We ran r2SCAN on Al$_3$Zn$_6$AuAg$_2$La$_{12}$ (C2/m) and found that its Ag–neighbour distance averaged over the 8 closest atoms is 3.289 Å and its Au–neighbour distance averaged over the 8 closest atoms is 3.237 Å.
When Sn$_8$AuAg (P2/c) is calculated with r2SCAN, the Ag–neighbour distance averaged over the 8 closest atoms is 2.914 Å.
We ran r2SCAN on Pb$_8$PdAg (C222) and found that its Ag–neighbour distance averaged over the 8 closest atoms is 3.019 Å.
We ran PBEsol on Sn$_8$AgCuPd$_4$ (C2/m) and found that its Ag–neighbour distance averaged over the 8 closest atoms is 2.824 Å and its Cu–neighbour distance averaged over the 8 closest atoms is 2.751 Å.